Formula & Symmetry & Theory & Result \\
\hline
Zn5S4Te & I-4m2 & PET-OMat-S (machine-learned potential) & V/N 21.9 A^3/atom \\
monoclinic WMoSe$_3$Te & No. 10 & MACE-MPA-0+D3(BJ) (machine-learned potential) & frequency of the lowest Γ-point optical mode (negative values denote imaginary frequencies) 21.56 cm^-1 \\